DFT results

## Nb2CoB2 in P4/mbm
r²SCAN results
bulk modulus: 255 GPa

## ordered In0.25Al0.75P (230) in Pmn21
r²SCAN results
surface energy: 0.9 J/m2

## In6Ga in P4/mmm
r²SCAN results
ratio of the second-greatest to the greatest of the three principal plasma energies: 1
share of sunlight that a flat surface absorbs: 12 %
transmittance of daylight through a film 10 nm thick: 14 %
plasmonic quality −ε1/ε2 at 633 nm: 2.18
reflectance at 633 nm: 88 %
contrast of the reflectance between polarisations at 633 nm: 3 points

## cubic BaSnO3 in Pm-3m
HSE results
calculated least direct gap: 3.05 eV
density: 7.21 g/cm³
energy above competing phases: -27 meV/atom
expt.: smallest direct gap = 3.5 eV (single crystal, onset of direct absorption, approximate, ellipsometry), density = 7.24 g/cm³ (cubic, 298 K)